Computed values

When AuPt4La2Sb3 (P-4m2, #115) is calculated with r2SCAN meta-GGA, the quadrupole coupling size (Au) is 170 MHz and the highest NQR line (Au) is 85.0 MHz.

When Bi2CuMnSe5 (Cmc21) is calculated with r2SCAN+rVV10, the elastic constant (C44) is 12.8 GPa.

When IrIn2Na2O6 (C2/m, #12) is calculated with r2SCAN meta-GGA, the field gradient Vzz (Ir) is -32.6 ×10²¹ V/m², the field gradient's asymmetry (Ir) is 0.44, the quadrupole coupling size (Ir) is 642 MHz and the highest NQR line (Ir) is 331 MHz.

When the 189Os Mössbauer spectrum of Sc2OsTl (P4/mmm) is calculated with r2SCAN meta-GGA, the quadrupole coupling (Os) is 14.79 mm/s, the field gradient Vzz (Os) is 20.8 ×10²¹ V/m² and the field gradient's asymmetry (Os) is 0.00.

We ran r2SCAN with HSE06 band edges on Bi-site W in BiBaSbO6 (P-31c, #163) (atomic chemical potentials pinned by the products of host decomposition) and found that its formation energy with Fermi level in mid gap is 0.77 eV.

When Ga2CuY8 (C2/m, #12) is calculated with r2SCAN meta-GGA, the nearest neighbours (Y–Cu) is 2.95 Å and the nearest neighbours (Y–Ga) is 2.98 Å.

We ran HSE06+SOC on the In0.125Al0.3125Ga0.5625N–In0.375Al0.625N heterointerface, coherently strained to (0001)-oriented ZnO (remark: this method failed a lab check: barrier for holes) and found that its hole barrier from the first layer into the second is 0.095 eV.

When Ir3MnZr2Si4 (P-4m2, #115) is calculated with r2SCAN meta-GGA, the quadrupole coupling size (Mn) is 1.82 MHz and the highest NQR line (Mn) is 0.545 MHz.

When LaYAu2Bi4 (P4mm) is calculated with r2SCAN+rVV10, the field gradient Vzz (Au) is -4.16 ×10²¹ V/m², the field gradient's asymmetry (Au) is 0.43, the quadrupole coupling size (Au) is 55.1 MHz and the highest NQR line (Au) is 28.4 MHz.

When the 197Au Mössbauer spectrum of Sr8AuAs5 (I-4) is calculated with r2SCAN+rVV10, the quadrupole splitting (Au) is -0.25 mm/s, the field gradient Vzz (Au) is -2.35 ×10²¹ V/m² and the field gradient's asymmetry (Au) is 0.00.

We ran G₀W₀@r2SCAN, plus r2SCAN's shift by spin-orbit coupling on sulvanite-type NbCu3S4 (at the r2SCAN geometry) and found that its calculated least direct gap is 3.18 eV.

When AuMo2Hf3 (P4/mmm, #123) is calculated with r2SCAN meta-GGA, the quadrupole coupling size (Au) is 376 MHz and the highest NQR line (Au) is 188 MHz.

When GaPt2Ni5Si2 (P4/mbm, #127) is calculated with r2SCAN meta-GGA, the field gradient Vzz (Pt) is -7.35 ×10²¹ V/m² and the field gradient's asymmetry (Pt) is 0.74.

When Mn2FeAlC (P4/mmm) is calculated with r2SCAN+SOC, the orbital moments (spins along [0.10 0.10 1], Mn) is 0.013 μB, the orbital moments (spins along [0.10 0.10 1], Fe) is 0.055 μB, the orbital moments (spins along [1 −1 0], Mn) is 0.011 μB and the orbital moments (spins along [1 −1 0], Fe) is 0.039 μB.

We ran r2SCAN meta-GGA on Re3CoLa5O16 (P-1, #2) and found that its mean field temperature is 203 K and its Curie Weiss temperature is -195 K. Experiment gives Re3CoLa5O16 (P-1) a Curie-Weiss temperature of -71 K (pillared perovskite).

When UAu2Na2Te4 (C2/m, #12) is calculated with r2SCAN+rVV10, the electrons per atom (filled shells, Au 5d) is 9.8, the band centre from the valence band top (filled shells, Au 5d) is -4.44 eV, the electrons per atom (filled shells, U 6d) is 2.6, the electrons per atom (filled shells, U 5f) is 3.0, the band centre from the valence band top (filled shells, U 5f) is -0.94 eV and the electrons per atom (filled shells, Te 5s) is 1.8.